Within B3LYP-D4/C-PCM with no outer waters, aqueous [Au(C2H5NO2)(OH)(H2O)2]²⁺ (square planar, singlet, ligand bound by 1 amine N, protonated at carboxyl O; ligand, in any protonation state: glycinate) is found to have a bond length from Au to the ligand's amine N of 2.029 Å, a bond length from Au to hydroxide of 1.943 Å, a shortest bond length from Au to water of 2.064 Å and a longest bond length from Au to water of 2.082 Å.
Within B3LYP-D4/C-PCM with no outer waters, [Au(C2H8N2)(H2O)2]³⁺(aq) (square planar, singlet, ligand bound by 2 amine N; ligand, in any protonation state: ethylenediamine) is found to have a bond length from Au to the ligand's amine N of 2.024 Å and a bond length from Au to water of 2.061 Å.